Calculated properties

We ran DFT (r2SCAN) on the (100) surface plane of SrGeV₂O₈ (C2/m) (4.2 Å thick film) and found that its surface energy σ is 1.79 J/m^2. When SrSn₂Te₃ (Immm) is calculated with DFT (PBEsol) (remark: without LO-TO splitting), the highest-frequency Γ mode without LO–TO splitting is 157 cm⁻¹. We ran hybrid DFT (HSE06) on BaPdO₃ (P6₃mc) and found that its calculated smallest direct gap is 3.660 eV. We ran TM on Sr₈Ag (I4/mmm) (remark: doubtful: it includes the strain energy of another functional's geometry) and found that its formation energy from the elements is 0.06 eV per atom.